Compound; Space group; System; Functional; Calculated smallest direct gap [eV]; measured
BiSbTe3; Cm; -; HSE06@PBE; 0.594; -
SiSn; F-43m; +1% uniaxial strain along [111]; GW (G0W0@PBE); 0.841; -
Ba₃SrO₂Cl₄; Cm; -; r2SCAN meta-GGA; 3.881; -
zinc-blende ZnS; -; -; mBJ; 3.814; band gap = 3.6 eV (sphalerite)
KLaTi₂O₆; Amm2; applied [001]–[100] shear of +2.4%; PBE+U; 2.970; -
WMoO6; Cmm2; at 6 GPa; HSE06@PBE; 2.651; -
CrMo3O12; Pm; -0.5% uniaxial strain along [010]; rVV10; 1.394; -
Cu₄SiCO₆; C2; pressure: 2 GPa; HSE03; 2.783; -
SnHgSeTe; -; isolated sheet; r2SCAN meta-GGA; 1.717; -
pyrochlore Lu₂Ge₂O₇; -; -; r2SCAN+rVV10; 4.530; -
P₂Se₃; Pnma; -; DFT-LDA; 0.731; -
KBiZr2O6; I-42m; -; r2SCAN meta-GGA; 2.867; -